Computed values

Within LAK on r2SCAN geometries, a Zn atom (bonded to 5 O at 1.93 to 2.50 Å) in a-InGaZnO₄ cooled at a rate of 270 × 10¹² K/s (defect-free quenched configuration #2) (remark: such values missed their lab check; a learned potential made the glass) is found to have a quadrupole coupling C_Q of ⁶⁷Zn of 25.5 MHz.